Task: estimate the HSE06 ΔSCF on r²SCAN+rVV10 geometries result for a surface Hf atom (bonded to 3 O and 4 F, and to As of the adsorbate; 2.1 Å below the adsorbate-free surface's top heavy atom) beside intact adsorbed AsH3 on fluorinated monoclinic HfO2(-111) surface (18.3 F/nm²) (0.76 nm⁻² coverage) (remark: its lab check passed, but had no case like this; the surface is metastable, as it has a lower form; its calibration, in a metal, may not carry over; a bond of the surface opens; less sure for a transition metal in a compound).
Answer: binding energy Eb of the hafnium 4f7/2 level with respect to the vacuum level of the surface without adsorbates (calibrated to one measured line) 24.80 eV

Q: What does r²SCAN + transition-state theory with a kT/h prefactor give for an O vacancy near the monoclinic-HfO2(001)/amorphous-SiO2 interface (0.8 Å into the monoclinic HfO2 from interface 2, total charge +2, reaction: H in the O vacancy + H on a nearby anion → the vacancy + H2) (remark: one path at one site in one model; not checked against measurements)?
A: The log10 kf (kf in s⁻¹, ZPE-corrected) at 125 °C is -0.1 and the log10 kf (kf in s⁻¹, ZPE-corrected) at 400 °C is 5.5.